Simulation summary

Formula & Space group & System & Method & Result \\
\hline
Ba2Cl6Sr & P-62m & Se dopant on a Cl site (12-fold site), 1/36 substitution & DFT (r2SCAN) & total spin magnetic moment of the cell 1 μ_B; largest local spin magnetic moment μ_spin 0.724 μ_B \\
GaLaNPt & P4/nmm & neutral Ga antisite on the La site, 32-atom supercell & DFT-PBEsol & density of states N(E) averaged over approximately E_F ± 0.4 eV 0.334 states/eV per atom \\
S5Se5Sn4Ta & Cm & sheet, 1L & r2SCAN+rVV10 & formation energy from the elements -0.53 eV atom⁻¹ \\
Mg4NiAu2 & R-3m & neutral Au-on-Ni antisite, 28-atom cell & DFT (LDA) & density of states N(E) averaged over approximately E_F ± 0.4 eV 0.341 states/eV per atom \\